Simulation summary

Within DFT-PBEsol, the BiGaSr4 (110) surface (space group #15) (film thickness 15.1 Å) (remark: doubtful: a label or description may not fit the structure that was computed) is found to have a DOS near EF (about ±0.2 eV) of 0.581 states/eV per atom.

AgPt4Te8 (space group #119) was studied in DFT-r2SCAN, where its lattice parameter along the a axis equals 8.033 Å and its c-axis lattice parameter equals 11.36 Å.

Within DFT-r2SCAN, the BaS3 (100) surface (space group #41) (film thickness 6.8 Å) is found to have an IP of 4.66 eV.

Oxygen on the nitrogen site (ON) (site 2 of 2) in Sc3MgN (space group #1) (site fraction 1/6) was studied in DFT-r2SCAN, where its substitutional energy equals -2.15 eV.

Within DFT-HSE06, bismuth on the sulfur site (BiS) (next to 1 Sb) in a sheet of SbS2 (site fraction 1/20) (remark: doubtful: the cells may differ in a second way, such as a distortion that only some of them made, so their differences needn't come from the stated change) is found to have a lattice parameter along the a axis of 4.121 Å, a lattice parameter b of 14.06 Å and a relative change in area per atom of 7.144 %.

the HgLi2SiSe4 (100) surface (space group #121) (film thickness 5.7 Å) was studied in HSE12, where its CBM depth below vacuum equals 3.67 eV.

Within PET-MAD-S 1.6 (machine-learned potential), ZnPdBaSb2 (space group #129) is found to have a volume per atom of 25.3 Å3/atom.

Within HSE12s, lithium on the nickel site (LiNi) in NiFe2B2 (space group #127) (site fraction 1/8) is found to have a DOS near EF (about ±0.4 eV) of 0.220 states/eV per atom, a spin polarisation of the electronic states near the Fermi level of -44.56 %, a total magnetic moment per cell of 46.21 Bohr magnetons and a maximum spin magnetic moment on a single atom of 2.956 Bohr magnetons.

The (110) surface of Rh2ZnGe (space group Fm-3m) (6.3 Å film) was studied in DFT-PBEsol, where its electron work function equals 4.86 eV.

A neutral missing vanadium atom (Va_V) (next to 6 S) in ordered WVS3.5Se0.5 (space group #156) (supercell size: 36 atoms, reference: pure elements) was studied in DFT-r2SCAN (remark: doubtful: it includes the strain energy of another functional's geometry), where its E_form equals 5.73 eV.

Within DFT-r2SCAN, RhRb2F6 (space group #164) is found to have a maximum spin magnetic moment on a single atom of 0.651 Bohr magnetons.

Cadmium on the magnesium site (CdMg) in BiAuMgTe3 (space group #11) (site fraction 1/4) was studied in r²SCAN+SOC (remark: doubtful: it includes the strain energy of another functional's geometry), where its substitutional energy equals 0.94 eV.

AlCo2CrY2 (space group #12) was studied in DFT-r2SCAN, where its DOS near EF (about ±0.4 eV) equals 0.832 states/eV per atom, its spin polarisation of the electronic states near the Fermi level equals -19.68 % and its maximum spin magnetic moment on a single atom equals 2.736 Bohr magnetons.

Within DFT-PBEsol, Mg2AgAlS4 (space group I-42m) is found to have an elastic-constant Debye temperature TD of 306.9 K.

Within rVV10, a 2D sheet of Bi2SSeI2 (space group #6) (N = 3 layers) (remark: doubtful) is found to have an IP of 5.90 eV.

Within evGW0@r²SCAN, magnesium on the cadmium site (MgCd) (site 1 of 2) in ordered Cd0.5Hg0.5S0.5Se0.5 (space group #6) (site fraction 1/8) (remark: doubtful: the k-mesh, or the interpolation on it, may be too coarse) is found to have a theoretical largest spacing between adjacent energy levels near the Fermi level of 0.534 eV and a theoretical energy gap between occupied and unoccupied states of 0.534 eV.